Simulation summary

bare TiN(100) compared with a-Si3N4 terminated by 4.3 NH2 and 4.3 NH groups per nm², initial uptake of RuO4 with no inhibitor, at 10 Pa precursor | transition-state theory on optB88-vdW//r²SCAN+rVV10 (no better than guessing on published processes) (remark: r2SCAN+rVV10 missed its lab check on sticking probabilities; first steps on ideal surfaces, not a film's selectivity; one patch of a glass that a learned potential made; the slab has a lower form; this approach missed its lab check on selectivity; uptake on TiN(100) may be too high) | lg of the uptake rate on TiN(100) relative to that on Si3N4, at 150 °C 7.9 | lg of the uptake rate on TiN(100) relative to that on Si3N4, at 250 °C 7.3